Simulation summary

| Formula | Case | Functional | Remark | Result |
|---|---|---|---|---|
| dissociation of adsorbed SiH₂Cl into adsorbed SiH₂ and Cl on Mo(321) | - | harmonic transition-state theory on rev-vdW-DF2 | this method missed its lab check on barriers; further bonds break past the saddle | base-10 logarithm of the forward reaction rate constant in s⁻¹ at 200 °C 11.3; base-10 logarithm of the forward reaction rate constant in s⁻¹ at 300 °C 11.5; base-10 logarithm of the forward reaction rate constant in s⁻¹ at 400 °C 11.7; log₁₀(k_−1/s⁻¹), reverse step, per site with θ = 1 for each reacting adsorbate, T = 300 °C 1.8 |
| reaction Ru(cymene)(tmm)* + O* → Ru(CH2C(CH)CH2)(cymene)* + OH* on Ru(0001) | cymene: p-cymene, tmm: trimethylenemethane | harmonic transition-state theory on optB88-vdW//rev-vdW-DF2 | the same calculation in rev-vdW-DF2 missed its lab check on barriers | log10 of the forward rate constant in site⁻¹ s⁻¹ at 200 °C and unit coverages 0.9; log10 of the forward rate constant in site⁻¹ s⁻¹ at 300 °C and unit coverages 3.1; log10 of the forward rate constant in site⁻¹ s⁻¹ at 400 °C and unit coverages 4.6; log₁₀(k_−1/s⁻¹), reverse step, per site with θ = 1 for each reacting adsorbate, T = 300 °C -16.2 |
| reaction Rh(EtCp)(CO)2* → Rh(CO)2* + (EtCp)* on Rh(111) | - | harmonic transition-state theory on rev-vdW-DF2 | this method missed its lab check on barriers; it probably has a faster way to split; DFT didn't follow the whole path | base-10 logarithm of the forward reaction rate constant in s⁻¹ at 200 °C 10.4; base-10 logarithm of the forward reaction rate constant in s⁻¹ at 300 °C 10.8; base-10 logarithm of the forward reaction rate constant in s⁻¹ at 400 °C 11.1; log₁₀(k_−1/s⁻¹), reverse step, per site with θ = 1 for each reacting adsorbate, T = 300 °C 4.5; log10 of the fraction of gas-phase collisions with the surface that lead to reaction at 300 °C 0.0 |